Simulation summary

## Mg2HgZn2Se5 [I-4m2]
r²SCAN results
net magnetic moment μ: 0.00 μB/atom

## GeAsSe (001) surface [Pnna]
r2SCAN+D4 results
ionization energy: 5.89 eV